Computed values

HSE06 on r²SCAN geometries run on amorphous In-Ga oxide (In:Ga = 3:1), In atom (bonded to 6 O; 2.66 Å from the defect) at interstitial H (charge -1; as a hydroxyl; nearest metals Ga at 2.4 Å, In at 2.4 Å, In at 2.5 Å, In at 2.7 Å and In at 3.5 Å) (remark: such values missed their lab check, which had only other elements; a learned potential made the glass; metals trap two of the electrons, and in HSE06 such forms are almost never as stable as charge +1; includes a lasting rearrangement of the glass) finished: quadrupole coupling C_Q of ¹¹⁵In = 214 MHz
LAK on r²SCAN geometries run on amorphous indium-gallium oxide (1:2 In:Ga), In atom (bonded to 6 O; to 5 O without the defect; 2.45 Å from the defect) at interstitial H (charge +1; as a hydroxyl; nearest metals Ga at 2.3 Å, Ga at 2.4 Å, In at 2.5 Å, Ga at 3.0 Å and In at 3.0 Å) (remark: such values missed their lab check, which had only other elements; a learned potential made the glass) finished: quadrupole coupling C_Q of ¹¹⁵In = -205 MHz
LAK on r²SCAN geometries run on amorphous indium-gallium oxide (1:1 In:Ga), In atom (bonded to 5 O at 2.02 to 2.27 Å), sample 6, generated by quenching, no defect introduced (remark: such values missed their lab check, which had only other elements; a learned potential made the glass) finished: quadrupole coupling C_Q of ¹¹⁵In = 269 MHz
r²SCAN with semicore states run on amorphous indium-zinc oxide (2:1 In:Zn), In atom (bonded to 4 O at 2.03 to 2.14 Å), sample 5, generated by quenching, no defect introduced (remark: such values missed their lab check, which had only other elements; a learned potential made the glass; the sign means little, as η is near 1) finished: quadrupole coupling C_Q of ¹¹⁵In = 421 MHz